| Crystal | System | Method | Remark | Result |
|---|---|---|---|---|
| zinc blende Al₀.₇₅Sc₀.₂₅N co-doped with 8.33% Ca and 8.33% Ti on the cation sites | zero stress, one Al₂₈Sc₁₂Ti₄Ca₄N₄₈ special quasirandom structure (SQS) | r²SCAN+rVV10 | not checked against measurements | lattice parameter a 4.578 Å |
| Er-substituted rutile TiO₂ with interstitial hydrogen (16-f.u. supercell, 1 Er_Ti, 1 H_i) | minimum-energy configuration among those examined, no residual stress, sp. gr. P1, rutile parent-cell axes (a ≤ b) | DFT-PBEsol | not checked against measurements; the rutile cell can't hold a distortion that may lower it | lattice parameter a 4.590 Å; cell parameter along the b axis 4.666 Å; cell parameter along the c axis 2.978 Å; volume per f.u. 31.89 Å^3; largest deviation of α, β or γ from 90° 0.9 ° |
| Hf₀.₇₅Zr₀.₂₅O₂ (polar orthorhombic Pca2₁) doped with Al on 6.25% of the cation sublattice and charge-balanced by vacancies on 1.56% of O sites | zero stress, one Hf₂₃Zr₇Al₂O₆₃ special quasirandom structure (SQS) | DFT (LDA) | not checked against measurements | lattice parameter a 5.175 Å; unit-cell edge b 4.967 Å; unit-cell edge c 4.995 Å |
| beryllium- and germanium-codoped wurtzite GaN, with 12.5% and 12.5% of cation sites occupied, respectively | zero stress, one Ga₃₆Be₆Ge₆N₄₈ special quasirandom structure (SQS) | DFT (LDA) | not checked against measurements | lattice parameter a 3.105 Å; unit-cell edge c 5.062 Å |